The (100) surface of MnAuO3 in P21/m (13.3 Å film) was studied in DFT-r2SCAN (remark: not the ground state), where its surface energy equals 1.4 J/m^2.
Within DFT-HSE06, the (110) surface plane of LaYNiCu intermetallic in F-43m, no. 216 (thickness t = 4.9 Å) (remark: doubtful: it includes the strain energy of another functional's geometry) is found to have a surface energy of 0.7 J/m^2.
The (11-20) surface of Zr2Ni4InGa in P-3m1 (10.4 Å film) was studied in SOGGA (remark: doubtful: it includes the strain energy of another functional's geometry), where its surface energy equals 2.0 J/m^2.
Within vdW-DF3-opt1, the (100) surface plane of hafnium palladium silicide HfPd2Si2 in I4/mmm, no. 139 (thickness t = 5.8 Å) (remark: doubtful: it includes the strain energy of another functional's geometry) is found to have a surface energy of 1.9 J/m^2.
Within DFT-PBEsol, the (11-20) surface plane of lanthanum rhodium arsenide La2RhAs2 in P63/mmc, no. 194 (thickness t = 8.5 Å) is found to have a surface energy of 1.2 J/m^2.
Within DFT-r2SCAN, the (010) surface plane of titanium molybdenum carbide Ti5MoC6 in C2/m, no. 12 (thickness t = 13.7 Å) is found to have a surface energy of 3.6 J/m^2.
The (10-10) surface plane of yttrium palladium aluminum silicide Y3PdAl3Si2 in P-62m, no. 189 (thickness t = 5.9 Å) was studied in mBEEF (remark: doubtful: it includes the strain energy of another functional's geometry), where its surface energy equals 1.2 J/m^2.
Within DFT-PBEsol, the (110) surface plane of Ti4TaAl5 intermetallic in P2/m, no. 10 (thickness t = 5.2 Å) is found to have a surface energy of 2.3 J/m^2.
Within PBEsol+SOC, the YMn2PN (100) surface in Cmcm, no. 63 (thickness t = 3.6 Å) (remark: doubtful: it includes the strain energy of another functional's geometry) is found to have a surface energy of 2.3 J/m^2.
The (111) surface plane of Mn3Pt intermetallic in Pm-3m, no. 221 (thickness t = 4.1 Å) was studied in CHGNet 0.3.0 (machine-learned potential), where its surface energy equals 1.1 J/m^2.
Within r²SCAN+SOC, the tungsten (311) surface in Pm-3n, no. 223 (thickness t = 4.4 Å) (remark: doubtful: it includes the strain energy of another functional's geometry) is found to have a surface energy of 3.7 J/m^2. In experiments on W (Im-3m), the mean surface energy is 2.8 J/m² (solid-vapor surface).
the Rb2CaCl2I2 (100) surface in I4/mmm, no. 139 (thickness t = 8.0 Å) was studied in DFT-r2SCAN, where its surface energy equals 0.2 J/m^2.
The (11-20) surface of YGaSe2 in R-3m (4.0 Å film) was studied in DFT-r2SCAN, where its surface energy equals 0.5 J/m^2.
Within rVV10, the (001) surface of RuRh4 in I4/m (5.7 Å film) (remark: doubtful: it includes the strain energy of another functional's geometry) is found to have a surface energy of 2.8 J/m^2.
The (001) surface plane of Ag8Al intermetallic in I4/mmm, no. 139 (thickness t = 8.1 Å) was studied in DFT-HSE06 (remark: doubtful: it includes the strain energy of another functional's geometry), where its surface energy equals 0.9 J/m^2.
The (110) surface plane of CaLa5 intermetallic in P4/mmm, no. 123 (thickness t = 10.3 Å) was studied in HSEsol (remark: doubtful: it includes the strain energy of another functional's geometry), where its surface energy equals 0.8 J/m^2.